Sr2VO4 in #14 was studied in r²SCAN+U, where its average QTAIM charge of Sr equals 1.62 e, its average QTAIM charge of V equals 2.02 e and its average QTAIM charge of O equals -1.31 e.
Within r2SCAN meta-GGA, K3Sc3ZrS8 in R-3m is found to have an absolute value of the nuclear quadrupole coupling constant of scandium of 2.12 MHz, a position of the highest-frequency peak in the scandium NQR spectrum of 0.438 MHz, a zirconium electric field gradient (Vzz) of 1.22 ×10²¹ V/m², a Zr quadrupolar asymmetry parameter ηQ of 0.00, an absolute value of the nuclear quadrupole coupling constant of zirconium of 5.18 MHz and a position of the highest-frequency peak in the zirconium NQR spectrum of 1.55 MHz.